Computed values

Calculations on intermetallic ScZrRuRh [F4̄3m] with GGA-PBEsol yield a density of electronic states g(E) within roughly 0.2 eV on either side of the Fermi level of 0.360 states/eV per atom and an average Fermi velocity of 4.034 10⁵ m/s.

With SevenNet-l3i5 (machine-learned potential), we obtain for CoAg₂SnTe₄ (cobalt silver tin telluride) [I4̄2m] (remark: not the ground state; without LO-TO splitting) a maximum zone-center phonon frequency (no LO-TO splitting) of 184 cm-1.

With rev-vdW-DF2, we obtain for ordered Cd₀.₆Hg₀.₄Te [Imm2] (remark: doubtful: it includes the strain energy of another functional's geometry) a ΔHf of -0.26 eV/atom.

With GGA-PBEsol, we obtain for ordered CdSe₀.₆Te₀.₄ [R3m] (-0.75% [0001] uniaxial strain) a strain energy of 0.295 meV atom⁻¹ and a uniaxial normal stress (compression negative) of -0.411 GPa.

With GGA-PBEsol, we obtain for intermetallic Pd₄AuIn [C2/m] an elastic-constant Debye temperature TD of 265.8 K.

With rVV10, we obtain for HgP₂ (mercury phosphide) [P6₃/mmc] (under 2 GPa pressure) an a of 3.297 Å, a lattice constant c of 14.21 Å, a calculated density of 6.518 g/cc, an avg. NN distance rNN of 2.614 Å, a minimum first-shell distance around P of 2.272 Å and a distance from P to its farthest first-shell neighbor of 2.272 Å.

Calculations on KAgN₂S₆ [R3m] with GGA-PBEsol (remark: doubtful: the cell and its end members may not have kept one structure) yield an excess enthalpy over a mechanical mixture of R3m KNS₃ and R3m AgNS₃ of 19.99 meV atom⁻¹.

With PET-OMat-S (machine-learned potential), we obtain for intermetallic ZrTi₂ZnIn₂ [I4/mmm] a transverse sound velocity vt of the polycrystalline aggregate of 2.475 km s⁻¹ and an elastic-constant Debye temperature TD of 308.3 K.

With DFT-LDA, we obtain for L11 CuNi a volume of 10.4 A^3/atom.

Calculations on AgCuGa₂O₄ (silver copper gallium oxide) [P6̄m2] (-3.6% equibiaxial strain in (0001)) with DFT-LDA yield a lowest q = 0 optical phonon frequency ν_opt (minus sign if imaginary) of 37.01 cm-1.

With HSE, we obtain for TaV₂C₂ (tantalum vanadium carbide) [R3̄m] a volume of 10.9 A^3/atom.

Calculations on chalcopyrite CuGaS₂ with GGA-PBEsol yield a GH of 38.01 GPa, a VRH-averaged elastic modulus E of 99.59 GPa, an elastic constant C11 of 118.2 GPa, an elastic constant C12 of 71.28 GPa, an elastic constant C13 of 71.96 GPa and an elastic constant C33 of 119.2 GPa.

Calculations on ordered CaSe₀.₅Te₀.₅ [P6̄m2] with PET-OMAD-S (machine-learned potential) yield a ΔHf of -1.66 eV/atom.

Calculations on ordered Mo₁.₅W₀.₅N [Pmm2] (-1% [001] uniaxial strain) with HSE yield a calculated electronic band gap of 0.00 eV.

Calculations on intermetallic NbNi₃ [Pmmn] (-1.6% equibiaxial strain in (010)) with r2SCAN+SOC yield a calculated electronic band gap of 0.00 eV.

With HSE, we obtain for Li₃Sc₃Ag₃Al₂Ga [Imm2] (remark: doubtful: the gap is so narrow that the bands may be crossed or inverted) a calculated electronic band gap of 0.09 eV.